Calculated properties

Sc2Ni2Sn (Immm, #71) | r²SCAN (remark: metallic, and in good metals electrons carry most of the heat) | bulk over shear modulus: 3.48 | longitudinal sound speed: 5.00 km/s | transverse sound speed: 2.28 km/s | mean sound speed: 2.57 km/s | Debye temperature: 297 K | minimum lattice thermal conductivity: 0.80 W/(m K)
BaW2O6 (C2/m) | r2SCAN+U shifted to the HSE06 gap | calculated onset above band gap: 0.17 eV | onset of direct absorption at 10 per μm: 2.84 eV | direct absorption at 589 nm: 2.6 per μm | efficiency of an ideal solar cell 0.5 μm thick by direct absorption: 20.3 %
Ba4CrAs4 (P42/nmc) | r2SCAN+rVV10 | electron mass (in the ab plane): 1.1 m_e | electron mass (along c): 3.0 m_e
Ra3MgTa2O9 (P-3m1) | r²SCAN | mean electron mass: 1.00 electron masses
Zr2CoIrAs2 (Pm, #6) | r²SCAN | mean Bader charge (Zr): 1.65 e | mean Bader charge (Co): -0.65 e | mean Bader charge (Ir): -1.27 e | mean Bader charge (As): -0.69 e
DyNiGa4 (Cmcm, #63) | r²SCAN | states at the Fermi level per eV per atom of its element (Dy 5d): 0.42 | states at the Fermi level per eV per atom of its element (Ni 3d): 0.30 | states at the Fermi level per eV per atom of its element (Ga 4s): 0.048 | states at the Fermi level per eV per atom of its element (Ga 4p): 0.20
YbCrSb3 (Pbcm, #57) | r²SCAN | mean Bader basin volume (Yb): 17.1 Å³ | mean Bader basin volume (Cr): 13.2 Å³ | mean Bader basin volume (Sb): 30.6 Å³
TiTeSe (P2_1/m, #11) | r2SCAN+rVV10 | mean Bader charge (Ti): 1.59 e | mean Bader charge (Te): -0.68 e | mean Bader charge (Se): -0.91 e
BaZrS3 (Cc) | r2SCAN+rVV10 shifted to the HSE06 gap | refractive index at 589 nm (at 26° from c): 2.82 | refractive index at 589 nm (along b): 2.50 | refractive index at 589 nm (at 16° from a): 2.84
FeNi9In2 (P4/mmm, #123) | r²SCAN | net moment: 0.61 μB per atom
Li6NiCo(CO3)2(PO4)2 (Pm, #6) | r2SCAN+U | energy above hull: 52 meV/atom | density: 3.01 g/cm³
Ca2Pd3InGa4 (P-4m2, #115) | r²SCAN | permittivity at 633 nm (ε1): -13 | permittivity at 633 nm (ε2): 9.0
CeTe3 (Cmcm, #63) | r2SCAN+rVV10 | site moments (Ce): 0.86 μB
SrAu2GeSe4 (I222, #23) | r2SCAN+rVV10 | gap slope with pressure: -208 meV/GPa | calculated gap slope with log volume: 6.46 eV | calculated least direct gap slope with log volume: 6.46 eV | hydrostatic bulk modulus: 31.0 GPa
NbRh4Pt4 (I4/mmm, #139) | r²SCAN | field gradient Vzz (Nb): -1.55 ×10²¹ V/m² | field gradient's asymmetry (Nb): 0.00 | quadrupole coupling size (Nb): 12.0 MHz | highest NQR line (Nb): 1.99 MHz | field gradient Vzz (Rh): -1.71 ×10²¹ V/m² | field gradient's asymmetry (Rh): 0.24
WBr2Cl2 (C2/m) | r2SCAN+U+rVV10 | Curie Weiss temperature: -94 K